{"compound": "LiAuI4", "space_group": "P21/c", "method": "r2SCAN+rVV10", "density [g/cm³]": 5.93, "energy above competing phases [meV/atom]": -16, "cohesive energy [eV/atom]": 2.38}